With DFT-HSE06, we obtain for the (100) surface plane of Ag1 Ca1 Pd1 Si2 (space group I-4m2) (10.5 Å slab) a calculated band gap of 0.00 eV.
With PBEsol+DMFT, we obtain for C2 Ru1 Sc1 (space group P4/nmm) a calculated band gap of 0.00 eV.
Calculations on the (110) surface plane of Mo1 Nb3 W4 (space group P4mm) (11.2 Å slab) with DFT-HSE06 yield a calculated band gap of 0.00 eV.
Calculations on Ag2InGaS4 (space group C2/m) with DFT-PBEsol yield a calculated band gap of 0.86 eV.